Simulation summary

formula; symmetry; system; theory; result; expt.
GeS2; I-42d, tetragonal; -; SOGGA; "calculated largest gap near E_F 2.547 eV; calculated HOMO-LUMO energy gap ΔE_HL 2.547 eV"; GeS2 (amorphous): optical gap 3.07 eV (298 K, Tauc gap)
ordered Ga0.875Al0.125As; Fmm2, orthorhombic; Ti-for-Ga substitution (site 1 of 3), 1 in 21; revM06; "calculated largest gap near E_F 3.304 eV; calculated HOMO-LUMO energy gap ΔE_HL 3.304 eV; cell spin magnetic moment 1 μB; largest single-site spin moment (m_max) 0.930 μB"; -